Calculated properties

Within HSE06 on r2SCAN+rVV10 geometries, HfO2 (polar orthorhombic, No. 29) doped with Al on 3.12% of cation sites and H on 1.56% of anion sites (stress-free, one quasi-random Hf31AlO63H cell, uniform polarization reversal with the polar and spacer layers swapping roles) (remark: not checked against measurements; may be too low, as this method's own top may lie elsewhere; another path to the same state is lower) is found to have a switching barrier of 51.4 meV per formula unit.
HfO2:Se in the polar Pca21 orthorhombic phase, 1.56% anion-site substitution (stress-free, Hf32O63Se cell, uniform polarization reversal with oxygen crossing the cation planes, through Pbcm) was studied in HSE06 on r2SCAN+rVV10 geometries (remark: not checked against measurements), where its switching barrier equals 169.7 meV per formula unit.
wurtzite AlN with 16.7% Ca and 16.7% Zr on the cation sublattice ((0001) film at +2% biaxial strain, one quasi-random Al32Ca8Zr8N48 cell, uniform polarization reversal through the layered hexagonal structure) was studied in r2SCAN (remark: not checked against measurements), where its switching barrier equals 208.0 meV per formula unit, its energy of the reversed state relative to the start, with the dopants left in place equals -16.0 meV per formula unit and its spontaneous polarization (half the charge switched along c) equals 100.1 μC/cm².
wurtzite ZnO with 8.33% Na and 8.33% Y on the cation sublattice (stress-free, one quasi-random Zn40Na4Y4O48 cell, uniform polarization reversal through the layered hexagonal structure) was studied in r2SCAN (remark: not checked against measurements), where its switching barrier equals 71.2 meV per formula unit, its energy of the reversed state relative to the start, with the dopants left in place equals 1.8 meV per formula unit and its spontaneous polarization (half the charge switched along c) equals 72.6 μC/cm².
Within r2SCAN+rVV10, vacancy-compensated HfO2:Y (space group Pca21, 6.25 at.% Y on a cation basis, 1.56% of O sites empty, dopants filling neighboring cation planes ⊥ c in turn) (stress-free, Hf30Y2O63 cell, uniform polarization reversal with the polar and spacer layers swapping roles) (remark: not checked against measurements; another path to the same state is lower) is found to have a switching barrier of 93.7 meV per formula unit.
Within PBEsol, wurtzite AlN with 8.33% Ca and 8.33% Hf on the cation sublattice ((0001) film at -2% biaxial strain, one quasi-random Al40Ca4Hf4N48 cell, uniform polarization reversal through the layered hexagonal structure) (remark: not checked against measurements) is found to have a switching barrier of 470.3 meV per formula unit, an energy of the reversed state relative to the start, with the dopants left in place of 16.9 meV per formula unit and a spontaneous polarization (half the charge switched along c) of 132.6 μC/cm².
Within r2SCAN+rVV10, wurtzite Al0.75Sc0.25N with Ca on 4.17% of the cation sites and O on 4.17% of the anion sites (stress-free, one quasi-random Al34Sc12Ca2N46O2 cell, lowest unconstrained path found for polarization reversal in 48 formula units) (remark: not checked against measurements) is found to have a switching barrier of 69.9 meV per formula unit.
Pca2₁ HfO2 with Al on 6.25% and Ta on 6.25% of the cation sites ((001) film at -2% biaxial strain, one quasi-random Hf28Al2Ta2O64 cell, uniform polarization reversal with the polar and spacer layers swapping roles) was studied in LDA (remark: not checked against measurements), where its switching barrier equals 80.1 meV per formula unit, its energy of the reversed state relative to the start, with the dopants left in place equals 8.7 meV per formula unit and its spontaneous polarization (half the charge switched along c) equals 59.3 μC/cm².
Within r2SCAN+rVV10, polar orthorhombic (Pca21) Hf0.5Zr0.5O2 with La on 12.5% of the cation sites and W on 6.25% of the cation sites (stress-free, one quasi-random Hf13Zr13La4W2O64 cell, lowest unconstrained path found for polarization reversal in 32 formula units) (remark: not checked against measurements; the path passes a structure below both polar states) is found to have a switching barrier of 4.8 meV per formula unit.
Within HSE06 on r2SCAN+rVV10 geometries, ZnO (wurtzite), Y content 4.17% of cation sites, compensating cation vacancies 2.08% of cation sites (stress-free, one quasi-random Zn45Y2O48 cell, lowest unconstrained path found for polarization reversal in 48 formula units) (remark: not checked against measurements) is found to have a switching barrier of 45.0 meV per formula unit.
wurtzite AlN with Ca on 8.33% of the cation sites and Ti on 8.33% of the cation sites ((0001) film at +1% biaxial strain, one quasi-random Al40Ca4Ti4N48 cell, uniform polarization reversal through the layered hexagonal structure) was studied in LDA (remark: not checked against measurements), where its switching barrier equals 253.2 meV per formula unit, its energy of the reversed state relative to the start, with the dopants left in place equals 14.5 meV per formula unit and its spontaneous polarization (half the charge switched along c) equals 121.9 μC/cm².
Within r2SCAN+rVV10, Pca2₁ HfO2 with Si on 6.25% and Ti on 6.25% of the cation sites (stress-free, one quasi-random Hf28Si2Ti2O64 cell, uniform polarization reversal with the polar and spacer layers swapping roles) (remark: not checked against measurements; the polar phase is strongly distorted) is found to have a switching barrier of 23.2 meV per formula unit, an energy of the reversed state relative to the start, with the dopants left in place of 2.8 meV per formula unit and a spontaneous polarization (half the charge switched along c) of 32.2 μC/cm².
polar orthorhombic (Pca21) ZrO2 with Er on 6.25% of the cation sites and compensating vacancies on 1.56% of the O sites ((111) film at 0% biaxial strain, one quasi-random Zr30Er2O63 cell, uniform polarization reversal through the tetragonal structure) was studied in PBEsol (remark: not checked against measurements), where its switching barrier equals 31.5 meV per formula unit, its energy of the reversed state relative to the start, with the dopants left in place equals 11.5 meV per formula unit and its spontaneous polarization (half the charge switched along c) equals 49.1 μC/cm².
polar orthorhombic HfO2 (space group 29) with cation-site Be at 3.12% and compensating O vacancies on 1.56% of the O sublattice ((001) film at 0% biaxial strain, one quasi-random Hf31BeO63 cell, uniform polarization reversal with the polar and spacer layers swapping roles) was studied in r2SCAN (remark: not checked against measurements), where its switching barrier equals 46.7 meV per formula unit, its energy of the reversed state relative to the start, with the dopants left in place equals -1.2 meV per formula unit and its spontaneous polarization (half the charge switched along c) equals 45.4 μC/cm².
indium-doped wurtzite GaN (8.33% of cation sites) ((0001) film at -2% biaxial strain, one quasi-random Ga44In4N48 cell, uniform polarization reversal through the layered hexagonal structure) was studied in r2SCAN (remark: not checked against measurements), where its switching barrier equals 642.6 meV per formula unit, its energy of the reversed state relative to the start, with the dopants left in place equals 0.0 meV per formula unit and its spontaneous polarization (half the charge switched along c) equals 139.0 μC/cm².
wurtzite AlN with Si on 8.33% of the cation sites and C on 8.33% of the anion sites (stress-free, one quasi-random Al44Si4C4N44 cell, lowest unconstrained path found for polarization reversal in 48 formula units) was studied in HSE06 on r2SCAN+rVV10 geometries (remark: not checked against measurements), where its switching barrier equals 95.5 meV per formula unit.
polar orthorhombic Hf0.75Zr0.25O2 (space group 29) with cation-site Mg at 6.25% and compensating O vacancies on 3.12% of the O sublattice (stress-free, one quasi-random Hf23Zr7Mg2O62 cell, lowest unconstrained path found for polarization reversal in 32 formula units) was studied in r2SCAN (remark: not checked against measurements), where its switching barrier equals 32.4 meV per formula unit.
iron-doped wurtzite GaN (8.33% of cation sites) (stress-free, one quasi-random Ga44Fe4N48 cell, uniform polarization reversal through the layered hexagonal structure) was studied in HSE06 on r2SCAN+rVV10 geometries (remark: not checked against measurements; an electronic state is unsure), where its switching barrier equals 453.3 meV per formula unit.
wurtzite Al0.75Sc0.25N with 8.33% Zn and 8.33% Ti on the cation sublattice (stress-free, one quasi-random Al28Sc12Ti4Zn4N48 cell, lowest unconstrained path found for polarization reversal in 48 formula units) was studied in HSE06 on r2SCAN+rVV10 geometries (remark: not checked against measurements), where its switching barrier equals 63.0 meV per formula unit.
orthorhombic (oIII, Pca2_1) ZrO2 with 3.12% of its oxygen sites left vacant without charge compensation ((111) film at +2% biaxial strain, Zr32O62 cell, uniform polarization reversal with oxygen crossing the cation planes, through Pbcm) was studied in PBEsol (remark: not checked against measurements), where its switching barrier equals 139.5 meV per formula unit, its energy of the reversed state relative to the start, with the dopants left in place equals 4.7 meV per formula unit and its spontaneous polarization (half the charge switched along c) equals 68.0 μC/cm².
ZrO2 (polar orthorhombic, No. 29) doped with Al on 6.25% of cation sites and Cl on 3.12% of anion sites (stress-free, one quasi-random Zr30Al2O62Cl2 cell, uniform polarization reversal with oxygen crossing the cation planes, through Pbcm) was studied in r2SCAN+rVV10 (remark: not checked against measurements), where its switching barrier equals 119.6 meV per formula unit, its energy of the reversed state relative to the start, with the dopants left in place equals 0.2 meV per formula unit and its spontaneous polarization (half the charge switched along c) equals 73.7 μC/cm².
polar orthorhombic (Pca21) ZrO2 with Zn on 3.12% of the cation sites and compensating vacancies on 1.56% of the O sites ((111) film at +2% biaxial strain, one quasi-random Zr31ZnO63 cell, uniform polarization reversal through the tetragonal structure) was studied in PBEsol (remark: not checked against measurements), where its switching barrier equals 15.7 meV per formula unit, its energy of the reversed state relative to the start, with the dopants left in place equals 4.8 meV per formula unit and its spontaneous polarization (half the charge switched along c) equals 43.6 μC/cm².
wurtzite AlN with 8.33% Mg and 8.33% Hf on the cation sublattice ((0001) film at -2% biaxial strain, one quasi-random Al40Mg4Hf4N48 cell, lowest unconstrained path found for polarization reversal in 48 formula units) was studied in HSE06 on r2SCAN+rVV10 geometries (remark: not checked against measurements), where its switching barrier equals 89.9 meV per formula unit.
Within HSE06 on r2SCAN+rVV10 geometries, polar orthorhombic (Pca21) Hf0.75Zr0.25O2 with Ca on 3.12% of the cation sites and compensating vacancies on 1.56% of the O sites (stress-free, one quasi-random Hf23Zr8CaO63 cell, lowest unconstrained path found for polarization reversal in 32 formula units) (remark: not checked against measurements) is found to have a switching barrier of 48.7 meV per formula unit.
Pca2₁ ZrO2 with Mg on 6.25% and W on 6.25% of the cation sites (stress-free, one quasi-random Zr28Mg2W2O64 cell, lowest unconstrained path found for polarization reversal in 32 formula units) was studied in HSE06 on r2SCAN+rVV10 geometries (remark: not checked against measurements), where its switching barrier equals 8.5 meV per formula unit.
Within r2SCAN, w-GaN with 2.08% As on the anion sublattice (stress-free, Ga48N47As cell, lowest unconstrained path found for polarization reversal in 48 formula units) (remark: not checked against measurements) is found to have a switching barrier of 109.0 meV per formula unit.
polar orthorhombic (Pca21) HfO2 with La on 12.5% of the cation sites and compensating vacancies on 3.12% of the O sites, with the dopants filling adjacent cation planes in turn, normal to the polar phase's b axis (stress-free, Hf28La4O62 cell, uniform polarization reversal with oxygen crossing the cation planes, through Pbcm) was studied in HSE06 on r2SCAN+rVV10 geometries (remark: not checked against measurements; includes an atom's hop to another site), where its switching barrier equals 157.2 meV per formula unit.
ZrO2 (polar orthorhombic, No. 29) doped with V on 12.5% of cation sites and N on 6.25% of anion sites (stress-free, one quasi-random Zr28V4O60N4 cell, uniform polarization reversal through the tetragonal structure) was studied in LDA (remark: not checked against measurements; the polar phase is strongly distorted; a more distorted form of the stress-free polar phase is lower), where its switching barrier equals 52.8 meV per formula unit, its energy of the reversed state relative to the start, with the dopants left in place equals 29.7 meV per formula unit and its spontaneous polarization (half the charge switched along c) equals 45.3 μC/cm².
wurtzite ZnO with 25% Li and 25% Ga on the cation sublattice (stress-free, one quasi-random Zn24Li12Ga12O48 cell, uniform polarization reversal through the layered hexagonal structure) was studied in r2SCAN+rVV10 (remark: not checked against measurements), where its switching barrier equals 70.2 meV per formula unit, its energy of the reversed state relative to the start, with the dopants left in place equals 9.9 meV per formula unit and its spontaneous polarization (half the charge switched along c) equals 85.0 μC/cm².
Within PBEsol, o-ZrO2 (Pca2_1) anion-codoped with N (3.12% of the anion sites) and H (3.12% of the anion sites) (stress-free, Zr32O60N2H2 cell, uniform polarization reversal through the tetragonal structure) (remark: not checked against measurements) is found to have a switching barrier of 34.8 meV per formula unit, an energy of the reversed state relative to the start, with the dopants left in place of 0.1 meV per formula unit and a spontaneous polarization (half the charge switched along c) of 51.3 μC/cm².
Within HSE06 on r2SCAN+rVV10 geometries, Pca2₁ HfO2 with Si on 3.12% and Sn on 3.12% of the cation sites (stress-free, one quasi-random Hf30SiSnO64 cell, uniform polarization reversal with the polar and spacer layers swapping roles) (remark: not checked against measurements; may be too low, as this method's own top may lie elsewhere; another path to the same state is lower) is found to have a switching barrier of 15.5 meV per formula unit.
Within r2SCAN+rVV10, wurtzite Al0.67Sc0.33N with 2.08% Ca and 2.08% Ti on the cation sublattice (stress-free, one quasi-random Al30Sc16TiCaN48 cell, uniform polarization reversal through the layered hexagonal structure) (remark: not checked against measurements) is found to have a switching barrier of 76.1 meV per formula unit, an energy of the reversed state relative to the start, with the dopants left in place of 9.6 meV per formula unit and a spontaneous polarization (half the charge switched along c) of 107.8 μC/cm².